Relaxed structures from a DFT study of these cases:
- MoCl5 adsorbed on a full inhibitor layer of aniline (bound by aniline → C6H6N* + ½ H2; 2.4 per nm²) on bare Ta(110)
- the reaction MoCl5 → MoCl4* + Cl* at a full inhibitor layer of aniline (bound by aniline → C6H6N* + ½ H2; 2.4 per nm²) on bare Ta(110)
- MoCl5 adsorbed on a full inhibitor layer of aniline (bound by aniline → C6H6N* + ½ H2; 2.4 per nm²), less one molecule per cell, on bare Ta(110)
- the reaction MoCl5 → MoCl4* + Cl* at a full inhibitor layer of aniline (bound by aniline → C6H6N* + ½ H2; 2.4 per nm²), less one molecule per cell, on bare Ta(110)

They can include metastable forms and reference structures, such as a clean host or a free molecule. Learned potentials proposed many of the starting structures, and made any amorphous part.

A slab (C18Cl5H18MoN3Ta64, net moment 2 μB), relaxed in r2SCAN+rVV10 with the first 32 atoms held:
109
Lattice="11.4097 0 0 -3.8032 10.7572 0 0 0 27.5" pbc="T T F"
Ta 0.951 1.345 6
Ta 3.803 1.345 6
Ta 6.656 1.345 6
Ta 9.508 1.345 6
Ta 0 4.034 6
Ta 2.852 4.034 6
Ta 5.705 4.034 6
Ta 8.557 4.034 6
Ta -0.951 6.723 6
Ta 1.902 6.723 6
Ta 4.754 6.723 6
Ta 7.606 6.723 6
Ta -1.902 9.412 6
Ta 0.951 9.412 6
Ta 3.803 9.412 6
Ta 6.656 9.412 6
Ta 0 0 8.329
Ta 2.852 0 8.329
Ta 5.705 0 8.329
Ta 8.557 0 8.329
Ta -0.951 2.689 8.329
Ta 1.902 2.689 8.329
Ta 4.754 2.689 8.329
Ta 7.606 2.689 8.329
Ta -1.902 5.379 8.329
Ta 0.951 5.379 8.329
Ta 3.803 5.379 8.329
Ta 6.656 5.379 8.329
Ta -2.852 8.068 8.329
Ta 0 8.068 8.329
Ta 2.852 8.068 8.329
Ta 5.705 8.068 8.329
Ta 3.794 1.31 10.628
Ta 6.622 1.297 10.628
Ta 0.959 1.388 10.587
Ta 2.883 4.028 10.613
Ta -0.002 4.052 10.634
Ta 8.578 4.082 10.634
Ta -0.949 6.744 10.633
Ta 1.886 6.66 10.575
Ta 3.823 9.441 10.642
Ta 9.497 1.376 10.671
Ta 5.727 3.987 10.652
Ta 4.774 6.695 10.654
Ta 7.622 6.736 10.669
Ta -1.905 9.423 10.673
Ta 0.939 9.377 10.658
Ta 6.646 9.398 10.655
Ta 2.923 7.914 12.745
Ta 11.348 0.143 12.836
Ta 4.762 2.597 12.932
Ta 7.572 2.631 12.901
Ta 1.941 2.683 12.864
Ta 3.855 5.237 12.949
Ta 1.007 5.388 12.938
Ta -0.927 2.818 13.036
Ta 6.714 5.324 13.029
Ta -1.854 5.482 12.963
Ta 5.691 8.064 12.99
Ta -2.848 8.197 13.039
Ta 1.863 10.575 12.995
Ta -0.011 8.025 13.136
Ta -1.003 10.722 13.141
Ta 4.737 10.755 13.051
N 9.623 4.14 14.611
C 1.386 1.211 14.697
C 8.182 4.111 14.728
C 2.714 6.68 14.663
N 7.077 8.264 14.657
C 2.626 9.2 14.738
N 3.287 10.459 14.654
C -0.105 1.228 14.802
C 6.112 2.789 14.81
C 5.388 4.134 14.817
C 1.216 6.733 14.827
C 3.473 7.981 14.818
C 7.704 9.531 14.794
C 6.832 10.702 14.916
H 1.793 2.2 15.005
C 7.572 2.783 15.046
H 3.191 5.876 15.239
C 1.229 9.184 15.17
C -2.278 9.57 15.175
C 2.159 0.104 15.275
H -0.554 2.095 15.303
H 4.382 4.099 15.261
C 6.123 5.287 15.335
C 7.516 5.28 15.28
H 0.766 5.825 15.272
C 0.567 7.931 15.305
H 5.589 2.004 15.367
H 5.871 10.599 15.426
H 6.952 0.3 15.467
H -1.312 4.404 15.485
H 7.184 7.669 15.473
H 4.281 7.996 15.548
H 0.853 10.021 15.748
H 8.126 6.03 15.773
H -1.906 8.769 15.806
H 7.991 2.257 15.903
H 5.58 6.031 15.906
H -0.242 7.81 16.013
H 2.864 0.305 16.074
Cl 1.965 3.888 16.657
Cl -0.695 5.537 17.55
Cl 1.635 7.823 18.249
Mo 1.67 5.546 18.251
Cl 4.03 5.625 18.399
Cl 1.236 4.717 20.269

A slab (C18Cl5H18MoN3Ta64, net moment 2.9 μB), relaxed in r2SCAN+rVV10 with the first 32 atoms held:
109
Lattice="11.4097 0 0 -3.8032 10.7572 0 0 0 27.5" pbc="T T F"
Ta 0.951 1.345 6
Ta 3.803 1.345 6
Ta 6.656 1.345 6
Ta 9.508 1.345 6
Ta 0 4.034 6
Ta 2.852 4.034 6
Ta 5.705 4.034 6
Ta 8.557 4.034 6
Ta -0.951 6.723 6
Ta 1.902 6.723 6
Ta 4.754 6.723 6
Ta 7.606 6.723 6
Ta -1.902 9.412 6
Ta 0.951 9.412 6
Ta 3.803 9.412 6
Ta 6.656 9.412 6
Ta 0 0 8.329
Ta 2.852 0 8.329
Ta 5.705 0 8.329
Ta 8.557 0 8.329
Ta -0.951 2.689 8.329
Ta 1.902 2.689 8.329
Ta 4.754 2.689 8.329
Ta 7.606 2.689 8.329
Ta -1.902 5.379 8.329
Ta 0.951 5.379 8.329
Ta 3.803 5.379 8.329
Ta 6.656 5.379 8.329
Ta -2.852 8.068 8.329
Ta 0 8.068 8.329
Ta 2.852 8.068 8.329
Ta 5.705 8.068 8.329
Ta 6.635 1.318 10.61
Ta 0.98 1.389 10.561
Ta 9.497 1.378 10.612
Ta 8.573 4.091 10.636
Ta 1.887 6.687 10.603
Ta -0.953 6.758 10.641
Ta -1.892 9.431 10.648
Ta 3.821 9.429 10.641
Ta 6.646 9.377 10.62
Ta 3.81 1.319 10.662
Ta -0.017 4.05 10.657
Ta 2.865 4.028 10.693
Ta 5.702 3.995 10.651
Ta 4.755 6.688 10.664
Ta 7.612 6.737 10.658
Ta 0.948 9.395 10.657
Ta -0.011 0.11 12.735
Ta 2.923 7.964 12.825
Ta 7.557 2.652 12.915
Ta 0.931 5.464 12.934
Ta 1.909 10.688 12.946
Ta 8.623 0.047 12.951
Ta 1.822 2.547 12.992
Ta 4.78 2.607 12.956
Ta 10.396 2.741 12.992
Ta 6.705 5.355 13.017
Ta -1.831 5.474 12.966
Ta 5.691 8.067 12.964
Ta -2.852 8.208 13.001
Ta 3.847 5.318 13.065
Ta 0.017 8.073 13.126
Ta 2.885 0.015 13.188
N 9.673 4.101 14.595
N 7.05 8.354 14.609
N 3.412 10.728 14.564
C 0.248 1.341 14.714
C 8.237 4.166 14.731
C 2.777 9.475 14.723
C 7.752 9.579 14.708
C 10.784 0.098 14.787
C 6.114 2.922 14.838
Cl 2.12 4.188 14.788
C 1.433 7.061 14.847
C 5.445 4.286 14.852
C 2.942 7.01 14.852
C 3.639 8.298 14.87
C 1.701 1.204 15.054
C 7.572 2.883 15.051
C 1.367 9.5 15.1
H -0.248 2.17 15.24
C 7.626 5.386 15.229
C -2.282 9.489 15.168
H 7.088 0.604 15.348
C 6.231 5.428 15.319
H 0.959 6.186 15.296
C 0.701 8.24 15.268
H 5.578 2.153 15.41
H 4.48 4.306 15.362
H 7.152 7.769 15.434
H 4.561 8.41 15.438
C -1.551 10.68 15.395
H 9.963 0.127 15.505
H -1.253 4.364 15.461
H 3.381 6.253 15.502
H 2.123 1.976 15.684
H 8.262 6.143 15.674
H -1.966 8.584 15.68
H 1.034 10.348 15.687
H 8.009 2.32 15.875
H 5.718 6.209 15.867
H -0.068 8.117 16.022
H -0.743 10.665 16.112
Cl -0.919 5.88 17.209
Cl 0.573 2.881 17.84
Cl 3.545 5.018 17.812
Mo 1.194 5.084 18.05
Cl 1.05 6.033 20.093

A slab (C18Cl5H18MoN3Ta64, net moment 2 μB), relaxed in r2SCAN+rVV10 with the first 32 atoms held:
109
Lattice="11.4097 0 0 -3.8032 10.7572 0 0 0 27.5" pbc="T T F"
Ta 0.951 1.345 6
Ta 3.803 1.345 6
Ta 6.656 1.345 6
Ta 9.508 1.345 6
Ta 0 4.034 6
Ta 2.852 4.034 6
Ta 5.705 4.034 6
Ta 8.557 4.034 6
Ta -0.951 6.723 6
Ta 1.902 6.723 6
Ta 4.754 6.723 6
Ta 7.606 6.723 6
Ta -1.902 9.412 6
Ta 0.951 9.412 6
Ta 3.803 9.412 6
Ta 6.656 9.412 6
Ta 0 0 8.329
Ta 2.852 0 8.329
Ta 5.705 0 8.329
Ta 8.557 0 8.329
Ta -0.951 2.689 8.329
Ta 1.902 2.689 8.329
Ta 4.754 2.689 8.329
Ta 7.606 2.689 8.329
Ta -1.902 5.379 8.329
Ta 0.951 5.379 8.329
Ta 3.803 5.379 8.329
Ta 6.656 5.379 8.329
Ta -2.852 8.068 8.329
Ta 0 8.068 8.329
Ta 2.852 8.068 8.329
Ta 5.705 8.068 8.329
Ta 3.795 1.298 10.632
Ta 6.617 1.302 10.63
Ta 0.979 1.409 10.58
Ta 2.871 4.013 10.636
Ta -0.005 4.064 10.64
Ta 8.577 4.087 10.642
Ta 1.882 6.661 10.577
Ta -0.944 6.758 10.638
Ta 3.818 9.446 10.642
Ta 6.643 9.384 10.64
Ta 9.498 1.382 10.66
Ta 5.72 3.986 10.651
Ta 4.765 6.692 10.653
Ta 7.624 6.735 10.671
Ta -1.897 9.433 10.668
Ta 0.943 9.382 10.665
Ta 11.358 0.134 12.733
Ta 2.917 7.928 12.741
Ta 4.74 2.594 12.917
Ta 7.558 2.627 12.912
Ta 3.832 5.24 12.945
Ta 8.573 0.005 13.041
Ta 1.897 2.68 12.952
Ta -0.939 2.832 13.006
Ta 6.7 5.319 13.015
Ta 0.997 5.406 12.957
Ta -1.837 5.506 12.965
Ta 5.693 8.071 12.978
Ta -2.847 8.217 13.024
Ta 1.878 10.59 13.009
Ta 2.831 0.014 13.164
Ta -0.002 8.05 13.157
N 9.543 4.146 14.573
N 7.075 8.351 14.638
N 3.34 10.47 14.646
C 0.074 1.348 14.661
C 8.104 4.115 14.704
C 2.73 6.693 14.662
C 2.673 9.216 14.73
C 7.737 9.605 14.741
C 10.7 0.075 14.781
C 6.059 2.777 14.815
C 5.331 4.121 14.794
C 1.237 6.764 14.847
C 3.51 7.987 14.798
C 1.55 1.305 14.863
C 7.513 2.787 15.056
H -0.422 2.176 15.196
H 4.315 4.086 15.21
C 1.292 9.211 15.199
C -2.289 9.618 15.212
H 1.964 2.233 15.297
C 6.049 5.286 15.307
C 7.442 5.288 15.257
H 0.79 5.847 15.28
H 3.191 5.894 15.254
C 0.615 7.97 15.339
C 2.195 0.109 15.351
H 5.537 1.996 15.38
H 9.847 0.074 15.464
H 7.025 0.308 15.464
H -1.394 4.186 15.483
H 7.186 7.765 15.462
H 4.326 8.003 15.519
H 8.049 6.043 15.742
H -1.93 8.766 15.781
H 0.938 10.053 15.782
H 7.949 2.286 15.92
H 5.5 6.04 15.859
H -0.195 7.877 16.048
H 3.005 0.203 16.063
Cl 2.339 4.136 17.027
Cl -0.705 3.012 17.503
Cl -1.307 6.189 17.46
Mo 0.538 5.001 18.183
Cl 1.728 7.004 18.501
Cl 0.47 4.401 20.325

A slab (C18Cl5H18MoN3Ta64, net moment 2.9 μB), relaxed in r2SCAN+rVV10 with the first 32 atoms held:
109
Lattice="11.4097 0 0 -3.8032 10.7572 0 0 0 27.5" pbc="T T F"
Ta 0.951 1.345 6
Ta 3.803 1.345 6
Ta 6.656 1.345 6
Ta 9.508 1.345 6
Ta 0 4.034 6
Ta 2.852 4.034 6
Ta 5.705 4.034 6
Ta 8.557 4.034 6
Ta -0.951 6.723 6
Ta 1.902 6.723 6
Ta 4.754 6.723 6
Ta 7.606 6.723 6
Ta -1.902 9.412 6
Ta 0.951 9.412 6
Ta 3.803 9.412 6
Ta 6.656 9.412 6
Ta 0 0 8.329
Ta 2.852 0 8.329
Ta 5.705 0 8.329
Ta 8.557 0 8.329
Ta -0.951 2.689 8.329
Ta 1.902 2.689 8.329
Ta 4.754 2.689 8.329
Ta 7.606 2.689 8.329
Ta -1.902 5.379 8.329
Ta 0.951 5.379 8.329
Ta 3.803 5.379 8.329
Ta 6.656 5.379 8.329
Ta -2.852 8.068 8.329
Ta 0 8.068 8.329
Ta 2.852 8.068 8.329
Ta 5.705 8.068 8.329
Ta 6.635 1.318 10.611
Ta 0.978 1.391 10.56
Ta 9.495 1.376 10.612
Ta 5.701 3.996 10.65
Ta 8.573 4.091 10.637
Ta 1.889 6.69 10.605
Ta -0.955 6.757 10.637
Ta -1.892 9.431 10.648
Ta 3.82 9.426 10.643
Ta 6.646 9.377 10.619
Ta 3.811 1.322 10.665
Ta -0.018 4.049 10.652
Ta 2.863 4.028 10.692
Ta 4.755 6.688 10.665
Ta 7.612 6.739 10.657
Ta 0.949 9.397 10.656
Ta -0.015 0.115 12.734
Ta 8.62 0.045 12.949
Ta 7.554 2.651 12.92
Ta 0.932 5.461 12.926
Ta 2.919 7.958 12.85
Ta 1.904 10.693 12.945
Ta 1.817 2.548 12.992
Ta 4.78 2.611 12.957
Ta 10.391 2.745 12.989
Ta 6.708 5.358 13.015
Ta -1.827 5.478 12.966
Ta 5.696 8.061 12.966
Ta -2.849 8.218 13.004
Ta 3.85 5.318 13.062
Ta 0.022 8.081 13.117
Ta 2.883 0.014 13.197
N 9.672 4.102 14.594
N 7.052 8.362 14.61
N 3.406 10.742 14.563
C 0.248 1.35 14.713
C 8.238 4.172 14.736
C 2.769 9.49 14.725
C 7.753 9.588 14.71
C 10.784 0.106 14.788
C 6.111 2.936 14.842
Cl 2.127 4.198 14.786
C 5.45 4.303 14.848
C 1.446 7.083 14.816
C 2.953 7.034 14.89
C 3.629 8.322 14.91
C 1.701 1.213 15.051
C 7.568 2.894 15.055
C 1.346 9.518 15.085
H -0.251 2.175 15.24
C 7.634 5.397 15.226
H 0.969 6.192 15.235
C -2.282 9.5 15.172
H 7.085 0.619 15.347
C 6.239 5.444 15.314
C 0.691 8.247 15.254
H 5.571 2.173 15.417
H 4.483 4.329 15.356
H 7.153 7.779 15.437
H 4.57 8.449 15.441
C -1.553 10.69 15.399
H 9.966 0.136 15.507
H -1.247 4.371 15.454
H 3.376 6.268 15.539
H 2.123 1.986 15.681
H 8.274 6.154 15.667
H -1.963 8.593 15.678
H 1.024 10.351 15.701
H 8.006 2.324 15.874
H 5.727 6.227 15.86
H -0.051 8.109 16.033
H -0.743 10.676 16.114
Cl -0.861 5.848 17.193
Cl 3.585 4.929 17.814
Cl 0.606 2.83 17.875
Mo 1.238 5.031 18.043
Cl 1.097 6.017 20.068

A slab (C12Cl5H12MoN2Ta64, net moment 1 μB), relaxed in r2SCAN+rVV10 with the first 32 atoms held:
96
Lattice="11.4097 0 0 -3.8032 10.7572 0 0 0 25" pbc="T T F"
Ta 0.951 1.345 6
Ta 3.803 1.345 6
Ta 6.656 1.345 6
Ta 9.508 1.345 6
Ta 0 4.034 6
Ta 2.852 4.034 6
Ta 5.705 4.034 6
Ta 8.557 4.034 6
Ta -0.951 6.723 6
Ta 1.902 6.723 6
Ta 4.754 6.723 6
Ta 7.606 6.723 6
Ta -1.902 9.412 6
Ta 0.951 9.412 6
Ta 3.803 9.412 6
Ta 6.656 9.412 6
Ta 0 0 8.329
Ta 2.852 0 8.329
Ta 5.705 0 8.329
Ta 8.557 0 8.329
Ta -0.951 2.689 8.329
Ta 1.902 2.689 8.329
Ta 4.754 2.689 8.329
Ta 7.606 2.689 8.329
Ta -1.902 5.379 8.329
Ta 0.951 5.379 8.329
Ta 3.803 5.379 8.329
Ta 6.656 5.379 8.329
Ta -2.852 8.068 8.329
Ta 0 8.068 8.329
Ta 2.852 8.068 8.329
Ta 5.705 8.068 8.329
Ta 6.616 1.314 10.629
Ta 0.989 1.405 10.585
Ta 2.855 4.013 10.625
Ta 5.693 3.99 10.612
Ta -0.003 4.054 10.626
Ta 8.569 4.078 10.612
Ta 1.864 6.663 10.585
Ta 7.646 6.754 10.629
Ta 3.811 1.314 10.671
Ta 9.516 1.365 10.664
Ta 4.746 6.703 10.664
Ta -0.959 6.753 10.671
Ta -1.899 9.436 10.66
Ta 0.948 9.389 10.659
Ta 3.828 9.442 10.666
Ta 6.631 9.384 10.667
Ta 11.351 0.15 12.759
Ta 7.572 2.719 12.781
Ta 6.688 5.349 12.781
Ta 2.911 7.918 12.759
Ta 1.931 2.682 12.951
Ta -0.92 2.833 12.953
Ta 3.772 5.234 12.953
Ta 0.921 5.386 12.951
Ta -2.813 8.206 12.993
Ta 1.861 10.619 12.993
Ta 4.818 2.621 13.086
Ta 9.443 5.447 13.086
Ta 5.711 8.095 13.073
Ta 4.748 10.73 13.074
Ta 0.021 8.078 13.15
Ta -0.973 10.746 13.151
C 0.226 1.399 14.67
C 2.625 6.668 14.669
N 7.191 8.393 14.661
C 2.578 9.188 14.733
C 7.881 9.636 14.733
N 3.267 10.431 14.66
C 10.858 0.104 14.842
C 3.404 7.962 14.841
C 1.711 1.345 14.867
C 1.14 6.722 14.867
Cl 8.712 2.172 15
Cl 5.551 5.894 15.003
Mo 7.132 4.034 15.094
H -0.235 2.227 15.219
H 3.087 5.84 15.219
C 1.203 9.171 15.225
C -2.154 9.653 15.223
H 2.159 2.263 15.29
H 0.692 5.805 15.292
C 2.319 0.141 15.372
C 0.534 7.927 15.373
H 6.917 0.291 15.458
Cl 5.163 2.515 15.496
Cl 9.1 5.552 15.497
H 7.345 7.777 15.458
H 10.081 0.075 15.6
H 4.181 7.991 15.6
H -1.81 8.802 15.795
H 0.86 10.022 15.796
H 3.156 0.237 16.047
H -0.304 7.832 16.047
Cl 7.129 4.03 17.544

A slab (C12Cl5H12MoN2Ta64, net moment 0.6 μB), relaxed in r2SCAN+rVV10 with the first 32 atoms held:
96
Lattice="11.4097 0 0 -3.8032 10.7572 0 0 0 25" pbc="T T F"
Ta 0.951 1.345 6
Ta 3.803 1.345 6
Ta 6.656 1.345 6
Ta 9.508 1.345 6
Ta 0 4.034 6
Ta 2.852 4.034 6
Ta 5.705 4.034 6
Ta 8.557 4.034 6
Ta -0.951 6.723 6
Ta 1.902 6.723 6
Ta 4.754 6.723 6
Ta 7.606 6.723 6
Ta -1.902 9.412 6
Ta 0.951 9.412 6
Ta 3.803 9.412 6
Ta 6.656 9.412 6
Ta 0 0 8.329
Ta 2.852 0 8.329
Ta 5.705 0 8.329
Ta 8.557 0 8.329
Ta -0.951 2.689 8.329
Ta 1.902 2.689 8.329
Ta 4.754 2.689 8.329
Ta 7.606 2.689 8.329
Ta -1.902 5.379 8.329
Ta 0.951 5.379 8.329
Ta 3.803 5.379 8.329
Ta 6.656 5.379 8.329
Ta -2.852 8.068 8.329
Ta 0 8.068 8.329
Ta 2.852 8.068 8.329
Ta 5.705 8.068 8.329
Ta 3.804 1.311 10.626
Ta 0.964 1.382 10.628
Ta 9.513 1.375 10.624
Ta 2.846 4.026 10.639
Ta 5.687 3.993 10.628
Ta 8.565 4.059 10.63
Ta 1.878 6.675 10.566
Ta 4.766 6.694 10.647
Ta 7.636 6.746 10.605
Ta 3.821 9.442 10.607
Ta 6.652 9.414 10.644
Ta 6.636 1.327 10.658
Ta -0.02 4.038 10.684
Ta -0.948 6.717 10.724
Ta -1.897 9.42 10.655
Ta 0.951 9.387 10.655
Ta 2.933 7.925 12.74
Ta 6.725 5.369 12.811
Ta 8.568 0 12.929
Ta 11.349 0.123 12.901
Ta 4.658 2.577 12.902
Ta 7.546 2.703 12.944
Ta 3.832 5.257 12.949
Ta -2.819 8.124 12.945
Ta 1.919 2.691 12.968
Ta 10.308 2.721 13.003
Ta 1.038 5.517 12.962
Ta 5.708 8.104 12.973
Ta 1.892 10.559 13.006
Ta 2.808 0 13.083
Ta 9.426 5.389 13.119
Ta 0.028 8.11 13.223
N 7.142 8.094 14.586
N 3.489 10.444 14.593
Cl 0.352 3.896 14.712
C 2.677 6.714 14.714
C 2.777 9.225 14.716
C 7.793 9.345 14.745
C 1.431 1.035 14.785
C 3.54 7.956 14.801
C -0.041 0.999 15.014
C 1.222 6.845 15.037
C -2.15 9.35 15.024
H 1.876 1.987 15.129
Cl 5.942 2.347 15.091
Mo 7.768 4.061 15.124
Cl 5.713 5.469 15.118
C 6.961 10.481 15.068
H 3.154 5.858 15.21
C 1.394 9.318 15.171
C -1.539 10.659 15.217
H 7.315 7.432 15.337
H 7.2 0.309 15.395
C 0.677 8.116 15.416
H -0.537 1.805 15.541
H 4.384 7.935 15.489
H 5.976 10.334 15.5
Cl -2.068 5.859 15.611
H 0.775 6.047 15.617
H -1.813 8.551 15.674
H 1.078 10.22 15.685
H 2.967 0.045 16.03
H -0.123 8.117 16.143
Cl 8.907 2.681 16.674

A slab (C12Cl5H12MoN2Ta64, net moment 0.9 μB), relaxed in r2SCAN+rVV10 with the first 32 atoms held:
96
Lattice="11.4097 0 0 -3.8032 10.7572 0 0 0 25" pbc="T T F"
Ta 0.951 1.345 6
Ta 3.803 1.345 6
Ta 6.656 1.345 6
Ta 9.508 1.345 6
Ta 0 4.034 6
Ta 2.852 4.034 6
Ta 5.705 4.034 6
Ta 8.557 4.034 6
Ta -0.951 6.723 6
Ta 1.902 6.723 6
Ta 4.754 6.723 6
Ta 7.606 6.723 6
Ta -1.902 9.412 6
Ta 0.951 9.412 6
Ta 3.803 9.412 6
Ta 6.656 9.412 6
Ta 0 0 8.329
Ta 2.852 0 8.329
Ta 5.705 0 8.329
Ta 8.557 0 8.329
Ta -0.951 2.689 8.329
Ta 1.902 2.689 8.329
Ta 4.754 2.689 8.329
Ta 7.606 2.689 8.329
Ta -1.902 5.379 8.329
Ta 0.951 5.379 8.329
Ta 3.803 5.379 8.329
Ta 6.656 5.379 8.329
Ta -2.852 8.068 8.329
Ta 0 8.068 8.329
Ta 2.852 8.068 8.329
Ta 5.705 8.068 8.329
Ta 6.609 1.299 10.612
Ta 0.993 1.405 10.579
Ta 9.521 1.364 10.642
Ta 2.865 4.018 10.632
Ta 5.686 3.985 10.611
Ta 0.003 4.055 10.617
Ta 8.566 4.074 10.561
Ta 1.869 6.66 10.602
Ta 7.637 6.762 10.644
Ta 3.804 1.307 10.684
Ta 4.739 6.706 10.684
Ta -0.955 6.763 10.682
Ta -1.893 9.449 10.671
Ta 0.946 9.384 10.701
Ta 3.832 9.436 10.667
Ta 6.634 9.394 10.665
Ta 7.574 2.727 12.745
Ta -0.035 0.168 12.762
Ta 6.673 5.333 12.821
Ta 2.914 7.944 12.788
Ta -0.919 2.823 12.935
Ta 0.945 5.363 12.949
Ta 9.454 5.382 12.879
Ta 8.583 0.013 13.04
Ta 1.924 2.694 12.959
Ta 3.777 5.25 12.989
Ta -2.852 8.239 13.034
Ta 1.874 10.632 13.003
Ta 4.804 2.62 13.073
Ta 5.724 8.139 13.084
Ta 2.828 0.009 13.198
Ta -0.012 8.067 13.223
N 3.343 10.521 14.633
C 0.268 1.482 14.659
C 2.735 6.759 14.711
N 7.15 8.499 14.713
C 2.681 9.277 14.732
C 10.88 0.2 14.839
Cl -1.776 6.768 14.811
C 3.518 8.052 14.84
C 7.888 9.716 14.79
C 1.742 1.437 14.915
Cl 8.704 2.196 14.945
C 1.253 6.83 14.886
Mo 6.942 3.909 15
Cl 5.541 5.906 15.033
H -0.217 2.324 15.171
H 2.185 2.36 15.325
H 0.818 5.909 15.314
H 3.169 5.934 15.279
C 1.328 9.274 15.252
H 6.992 0.388 15.422
C 0.672 8.04 15.433
C -2.179 9.771 15.362
C 2.303 0.237 15.468
H 7.296 7.869 15.502
H 10.1 0.192 15.594
Cl 5.023 2.512 15.577
H 4.315 8.108 15.578
H 0.988 10.136 15.814
H -1.81 8.932 15.931
H 3.183 0.316 16.09
H -0.103 7.975 16.179
Cl 8.162 4.807 16.844
